Computed values

ZnSe(110) on LaTaO<sub>4</sub>(001), coincidence cell 2 was studied in r2SCAN+rVV10, where its work per unit area to separate the interface into two free surfaces equals 0.848 J m-2, its shortest distance across the interface equals 1.94 Å and its interface dipole barrier equals 1.89 eV.
Fm-3m KF(100) on Pm-3m SrTiO3(100), fit 3 was studied in r2SCAN+rVV10, where its work per unit area to separate the interface into two free surfaces equals 1.45 J m-2, its shortest distance across the interface equals 2.05 Å and its interface dipole barrier equals -2.32 eV.
P63mc CdS(10-10) on P-3m1 Pd3P2S8(0001) was studied in r2SCAN+rVV10, where its work per unit area to separate the interface into two free surfaces equals 0.0868 J m-2, its shortest distance across the interface equals 2.98 Å and its interface dipole barrier equals 0.624 eV.
K<sub>2</sub>O(111) on CdCl<sub>2</sub>(0001) was studied in r2SCAN+rVV10, where its work per unit area to separate the interface into two free surfaces equals 0.256 J m-2, its shortest distance across the interface equals 3.10 Å and its interface dipole barrier equals -2.00 eV.
bilayer Nb2PdS6 was studied in r2SCAN+rVV10 (remark: this method failed a lab check: work of separation), where its energy per unit area required to separate the layers equals 0.347 J m-2.
Within r2SCAN+rVV10, BaBiO<sub>3</sub>(10-1) on ZnGa<sub>2</sub>O<sub>4</sub>(110) is found to have a work per unit area to separate the interface into two free surfaces of 1.82 J m-2, a shortest distance across the interface of 1.85 Å and an interface dipole barrier of -1.05 eV.
Within r2SCAN+rVV10, Ca<sub>3</sub>Ti<sub>2</sub>O<sub>7</sub>(100) on SiGe(110) is found to have a work per unit area to separate the interface into two free surfaces of 1.10 J m-2, a shortest distance across the interface of 1.65 Å and an interface dipole barrier of -3.58 eV.
ZrN(100) on V(100) was studied in r2SCAN+rVV10, where its work per unit area to separate the interface into two free surfaces equals 3.42 J m-2, its shortest distance across the interface equals 2.01 Å and its contact potential difference Φ(film) − Φ(substrate) equals -1.59 eV.